DFT (r2SCAN) predicts that Mn substituting for Co in CuCoGaO4 (space group Imma) (1 in 4) (remark: not the ground state; doubtful) has a substitution energy E_sub of -1.8 eV.